First-principles data

1. monoclinic HfTiV₂Se₈ [C2/m], nanosheet, N = 2 layers: HSE06+D3(BJ) largest atomic spin magnetic moment 1.659 μ_B
2. tetragonal Y₄InSe₃ [I4/mmm]: PET-MAD-S 1.6 (machine-learned potential) formation enthalpy -1.67 eV atom⁻¹